Computed values

Task: estimate the transition-state theory on rev-vdW-DF2//r2SCAN+rVV10 result for the reaction Ru(tmm)(CO)3 → C7H5O3Ru* + H* (by C-H scission; Ru(tmm)(CO)3 = tricarbonyl(trimethylenemethane)ruthenium) at a full inhibitor layer of trimethylamine (bound by NMe3 → C3H8N* + ½ H2; 3.2 per nm²) on bare Ru(0001) (1.57 nm² cell, gas at 10 Pa) (remark: not checked against measurements; with estimated vibrations).
Answer: Arrhenius activation energy of the reaction from the adsorbed state at 250 °C 1.25 eV, common logarithm of the forward reaction rate coefficient (per second, from the adsorbed state) at 250 °C 0.4, log kb (base 10, backward reaction, s⁻¹) at 250 °C 8.2 and log10 of the reaction probability at 250 °C -12.7

Task: estimate the transition-state theory on optB88-vdW//r2SCAN+rVV10 result for the reaction MoO2(acac)2 → C10H13MoO6* + H* (by C-H scission; MoO2(acac)2 = bis(acetylacetonato)dioxomolybdenum) at a full inhibitor layer of aniline (bound by aniline → C6H6N* + ½ H2; 2.6 per nm²), less one molecule per cell, on clean Mo(110) (1.54 nm² cell, gas at 10 Pa) (remark: not checked against measurements; with estimated vibrations).
Answer: Arrhenius activation energy of the reaction from the adsorbed state at 250 °C 1.22 eV, common logarithm of the forward reaction rate coefficient (per second, from the adsorbed state) at 250 °C 1.4, log kb (base 10, backward reaction, s⁻¹) at 250 °C 4.8 and log10 of the reaction probability at 250 °C 0.0

Task: estimate the transition-state theory on r2SCAN+rVV10 result for the reaction Hf(NMe2)4 → C8H23HfN4* + H* (by C-H scission; Hf(NMe2)4 = tetrakis(dimethylamido)hafnium) at a full inhibitor layer of hexanethiol (bound by HexSH → C6H13S* + ½ H2; 6.1 per nm²), less one molecule per cell, on clean W(110) (1.48 nm² cell, gas at 10 Pa) (remark: not checked against measurements; from a constrained structure, not a true saddle; the inhibitors move aside, over an unknown barrier; the reference layer relaxed to a lower form; with estimated vibrations).
Answer: Arrhenius activation energy of the reaction from the adsorbed state at 250 °C 5.52 eV, log10 of the prefactor of the reaction from the adsorbed state in s⁻¹ at 250 °C 8.5, common logarithm of the forward reaction rate coefficient (per second, from the adsorbed state) at 250 °C -44.7 and log10 of the reaction probability at 250 °C -57.6

Q: What does transition-state theory on ωB97M-V//r2SCAN+rVV10 give for the reaction O-[C5H13O2Si]* + Mo(NtBu)2(NMe2)2 → O-Mo(NtBu)2(NMe2)* + [C5H13O2Si]NMe2 (Mo(NtBu)2(NMe2)2 = bis(tert-butylimido)bis(dimethylamido)molybdenum) at a full inhibitor layer of trimethoxy(propyl)silane (bound by Si(nPr)(OMe)3 + H* → SiC5H13O2* + CH4O; 2.8 per nm²) on OH-terminated amorphous SiO2 (4.1 OH nm⁻²) (1.45 nm² cell, gas at 10 Pa) (remark: not checked against measurements; from a constrained structure, not a true saddle; one patch of a glass that a learned potential made; the slab has a lower form; with estimated vibrations)?
A: The Arrhenius activation energy of the reaction from the adsorbed state at 250 °C is 4.53 eV, the common logarithm of the forward reaction rate coefficient (per second, from the adsorbed state) at 250 °C is -35.8 and the log10 of the reaction probability at 250 °C is -47.4.

Task: estimate the transition-state theory on HSE06-D3(BJ)//r2SCAN+rVV10 result for the reaction C5H13O3Si* + H2 → C5H14O3Si + H* at a full inhibitor layer of trimethoxy(propyl)silane (bound by Si(nPr)(OMe)3 + H* → SiC5H13O2* + CH4O; 1.6 per nm²) on OH-terminated amorphous Ta2O5 (4.7 OH nm⁻²) (1.27 nm² cell, gas at 10 Pa) (remark: r2SCAN+rVV10 missed its lab check on layers' densities and losses; one patch of a glass that a learned potential made; the slab has a lower form; with estimated vibrations).
Answer: Arrhenius activation energy of the reaction from the adsorbed state at 250 °C 1.85 eV, common logarithm of the forward reaction rate coefficient (per second, from the adsorbed state) at 250 °C -6.0, Arrhenius-form activation energy for release of the gaseous product from the surface at 250 °C 1.32 eV, base-10 logarithm of the product desorption rate constant in s⁻¹ at 250 °C 7.8 and log10 of the reaction probability at 250 °C -24.8

Q: What does transition-state theory on rev-vdW-DF2//r2SCAN+rVV10 give for the reaction N-H* + Hf(OtBu)4 → N-Hf(OtBu)3* + tBuOH (Hf(OtBu)4 = tetrakis(tert-butoxo)hafnium) on amorphous Si3N4, surface groups: 4.3 NH2/nm² + 4.3 NH/nm² (2.33 nm² cell, gas at 10 Pa) (remark: this method missed its lab check on sticking probabilities; its edge-sharing tetrahedra may be unusually reactive; one patch of a glass that a learned potential made; the slab has a lower form)?
A: The Arrhenius activation energy of the reaction from the adsorbed state at 250 °C is 0.38 eV, the common logarithm of the forward reaction rate coefficient (per second, from the adsorbed state) at 250 °C is 9.6, the log kb (base 10, backward reaction, s⁻¹) at 250 °C is 10.0 and the log10 of the reaction probability at 250 °C is -4.6.

Task: estimate the transition-state theory on optB88-vdW//r2SCAN+rVV10 result for the reaction Hf(NMe2)4 → Hf(NMe2)3* + NMe2* (Hf(NMe2)4 = tetrakis(dimethylamido)hafnium) at a full inhibitor layer of acetic acid (bound by AcOH → C2H3O2* + ½ H2; 6.8 per nm²), less one molecule per cell, on clean Co(0001) (1.47 nm² cell, gas at 10 Pa) (remark: not checked against measurements; from a constrained structure, not a true saddle; the top may be a constrained point on the way into the layer; with estimated vibrations).
Answer: Arrhenius activation energy of the reaction from the adsorbed state at 250 °C 0.58 eV, common logarithm of the forward reaction rate coefficient (per second, from the adsorbed state) at 250 °C 6.4, log kb (base 10, backward reaction, s⁻¹) at 250 °C 9.1 and base-10 logarithm of the per-site forward rate in s⁻¹ at 250 °C, assuming no reverse reaction -0.1

Task: estimate the transition-state theory on r2SCAN+rVV10 result for the reaction O-H* + MoF6 → O-MoF5* + HF on amorphous MoO3 with 4.1 OH per nm² (a model of molybdenum's native oxide) (1.46 nm² cell, gas at 10 Pa) (remark: this method missed its lab check on sticking probabilities; a higher saddle may lie on the way; an unconfirmed saddle; an upper limit; from a constrained structure, not a true saddle; one patch of a glass that a learned potential made).
Answer: Arrhenius activation energy of the reaction from the adsorbed state at 250 °C 1.07 eV, log10 of the prefactor of the reaction from the adsorbed state in s⁻¹ at 250 °C 13.4, common logarithm of the forward reaction rate coefficient (per second, from the adsorbed state) at 250 °C 3.1 and log10 of the reaction probability at 250 °C -10.5

Q: What does transition-state theory on rev-vdW-DF2//r2SCAN+rVV10 give for the reaction RuO4 → RuO3* + O* at a full inhibitor layer of ethanol (bound by EtOH → C2H5O* + ½ H2; 4.7 per nm²) on clean Cu(111) (1.48 nm² cell, gas at 10 Pa) (remark: not checked against measurements; from a constrained structure, not a true saddle; the inhibitors move aside, over an unknown barrier; with estimated vibrations)?
A: The Arrhenius activation energy of the reaction from the adsorbed state at 250 °C is 0.17 eV, the common logarithm of the forward reaction rate coefficient (per second, from the adsorbed state) at 250 °C is 11.5 and the base-10 logarithm of the per-site forward rate in s⁻¹ at 250 °C, assuming no reverse reaction is 4.3.

Q: What does transition-state theory on rev-vdW-DF2//r2SCAN+rVV10 give for the reaction O-H* + Ru(tmm)(CO)3 → O-Ru(CO)3(tmm·H)* (Ru(tmm)(CO)3 = tricarbonyl(trimethylenemethane)ruthenium) at a full inhibitor layer of bis(dimethylamino)dimethylsilane (bound by SiMe2(NMe2)2 + H* → SiC4H12N* + C2H7N; 1.7 per nm²), less one molecule per cell, on OH-terminated amorphous HfO2 (6.7 OH nm⁻²) (1.19 nm² cell, gas at 10 Pa) (remark: not checked against measurements; one patch of a glass that a learned potential made; with estimated vibrations)?
A: The Arrhenius activation energy of the reaction from the adsorbed state at 250 °C is 1.59 eV, the common logarithm of the forward reaction rate coefficient (per second, from the adsorbed state) at 250 °C is -3.7, the log kb (base 10, backward reaction, s⁻¹) at 250 °C is 3.6 and the base-10 logarithm of the per-site forward rate in s⁻¹ at 250 °C, assuming no reverse reaction is -9.6.

Q: What does transition-state theory on optB88-vdW//r2SCAN+rVV10 give for the reaction [C4H9O3P]H* + Hf(NMe2)4 → [C4H9O3P]Hf(NMe2)3* + HNMe2 (Hf(NMe2)4 = tetrakis(dimethylamido)hafnium) at a full inhibitor layer of butylphosphonic acid (bound by BuPO3H2 → PC4H10O3* + ½ H2; 5.6 per nm²), less one molecule per cell, on clean (100) surface of TiN (1.78 nm² cell, gas at 10 Pa) (remark: not checked against measurements; an unconfirmed saddle; with estimated vibrations)?
A: The Arrhenius activation energy of the reaction from the adsorbed state at 250 °C is 1.62 eV, the common logarithm of the forward reaction rate coefficient (per second, from the adsorbed state) at 250 °C is -7.8, the log kb (base 10, backward reaction, s⁻¹) at 250 °C is 12.8 and the log10 of the reaction probability at 250 °C is -20.2.

Task: estimate the transition-state theory on HSE06-D3(BJ)//r2SCAN+rVV10 result for the reaction O-H* + SiMe3(NMe2) → O-SiMe3* + HNMe2 (SiMe3(NMe2) = (dimethylamino)trimethylsilane) on hydroxylated rutile SnO2(110), with 4.7 terminal OH and 4.7 bridging OH per nm² (1.29 nm² cell, gas at 10 Pa) (remark: r2SCAN+rVV10 missed its lab check on sticking probabilities; a lower path may exist; a lower, reacted state exists; sensitive to the slab's thickness).
Answer: Arrhenius activation energy of the reaction from the adsorbed state at 250 °C 0.81 eV, common logarithm of the forward reaction rate coefficient (per second, from the adsorbed state) at 250 °C 3.5, log kb (base 10, backward reaction, s⁻¹) at 250 °C 2.0 and log10 of the reaction probability at 250 °C -7.2

Task: estimate the transition-state theory on r2SCAN+rVV10 result for the reaction O-H* + MoO2Cl2 → O-MoO2Cl* + HCl at a full inhibitor layer of ethanol (bound by EtOH + OH* → C2H5O* + H2O; 4.5 per nm²), less one molecule per cell, on hydroxylated monoclinic ZrO2(-111), with 4.5 bridging OH per nm² (1.33 nm² cell, gas at 10 Pa) (remark: not checked against measurements; a higher saddle may lie on the way; an unconfirmed saddle; with estimated vibrations).
Answer: Arrhenius activation energy of the reaction from the adsorbed state at 400 °C 0.35 eV, log10 of the prefactor of the reaction from the adsorbed state in s⁻¹ at 400 °C 13.2, common logarithm of the forward reaction rate coefficient (per second, from the adsorbed state) at 400 °C 10.6 and log10 of the reaction probability at 400 °C 0.0

Q: What does transition-state theory on optB88-vdW//r2SCAN+rVV10 give for the reaction O-H* + Si2H6 → O-SiH2(SiH3)* + H2 on a-Si2N2O surface with 1.7 NH2 nm⁻², 3.4 OH nm⁻² and 3.4 NH nm⁻² (1.18 nm² cell, gas at 10 Pa) (remark: r2SCAN+rVV10 missed its lab check on sticking probabilities; its edge-sharing tetrahedra may be unusually reactive; one patch of a glass that a learned potential made; the slab has a lower form)?
A: The Arrhenius activation energy of the reaction from the adsorbed state at 250 °C is 1.33 eV, the common logarithm of the forward reaction rate coefficient (per second, from the adsorbed state) at 250 °C is -0.8, the log kb (base 10, backward reaction, s⁻¹) at 250 °C is -6.2 and the log10 of the reaction probability at 250 °C is -12.0.

Q: What does transition-state theory on HSE06-D3(BJ)//r2SCAN+rVV10 give for the reaction O-H* + Mo(PhEt)2 → O-Mo(PhEt)(PhEt·H)* (Mo(PhEt)2 = bis(ethylbenzene)molybdenum) at a full inhibitor layer of (dimethylamino)trimethylsilane (bound by SiMe3(NMe2) + H* → SiC3H9* + C2H7N; 2.7 per nm²), less one molecule per cell, on amorphous Al2O3 with 7.2 OH per nm² (1.11 nm² cell, gas at 10 Pa) (remark: not checked against measurements; crowded by its periodic images; one patch of a glass that a learned potential made; the slab has a lower form; with estimated vibrations)?
A: The Arrhenius activation energy of the reaction from the adsorbed state at 250 °C is 1.88 eV, the common logarithm of the forward reaction rate coefficient (per second, from the adsorbed state) at 250 °C is -5.9 and the base-10 logarithm of the per-site forward rate in s⁻¹ at 250 °C, assuming no reverse reaction is -11.1.

Task: estimate the transition-state theory on rev-vdW-DF2//r2SCAN+rVV10 result for the reaction Ru(EtCp)2 → C14H17Ru* + H* (by C-H scission; Ru(EtCp)2 = bis(ethylcyclopentadienyl)ruthenium) at a full inhibitor layer of (dimethylamino)trimethylsilane (bound by SiMe3(NMe2) + H* → SiC3H9* + C2H7N; 2.5 per nm²) on disordered RuO2 adlayer on Ru(0001) with surface OH coverage of 3.8 per nm² (model of native RuOx on Ru) (1.57 nm² cell, gas at 10 Pa) (remark: not checked against measurements; from a constrained structure, not a true saddle; its electronic state is in doubt; one patch of a glass that a learned potential made; with estimated vibrations).
Answer: Arrhenius activation energy of the reaction from the adsorbed state at 250 °C 2.72 eV, common logarithm of the forward reaction rate coefficient (per second, from the adsorbed state) at 250 °C -13.6 and base-10 logarithm of the per-site forward rate in s⁻¹ at 250 °C, assuming no reverse reaction -22.7

Q: What does transition-state theory on optB88-vdW//r2SCAN+rVV10 give for the reaction H2 → H* + H* on clean CoSi2(111) whose top three atomic planes are Si, Co and Si, in that order (1.10 nm² cell, gas at 10 Pa) (remark: r2SCAN+rVV10 missed its lab check on barriers)?
A: The Arrhenius activation energy of the reaction from the adsorbed state at 250 °C is 0.51 eV, the common logarithm of the forward reaction rate coefficient (per second, from the adsorbed state) at 250 °C is 6.2, the log kb (base 10, backward reaction, s⁻¹) at 250 °C is 7.0 and the log10 of the reaction probability at 250 °C is -4.9.

Task: estimate the transition-state theory on rev-vdW-DF2//r2SCAN+rVV10 result for the reaction N-H* + MoF6 → N-MoF5* + HF on AlN(0001), with NH2 on three in four of the top Al atoms and NH3 on the rest (1.00 nm² cell, gas at 10 Pa) (remark: this method missed its lab check on sticking probabilities; a lower path may exist; a proton moves first, over the path's highest saddle; includes a surface proton's move; other bonds change too; the polar slab has an unscreened field).
Answer: Arrhenius activation energy of the reaction from the adsorbed state at 250 °C 0.38 eV and common logarithm of the forward reaction rate coefficient (per second, from the adsorbed state) at 250 °C 9.7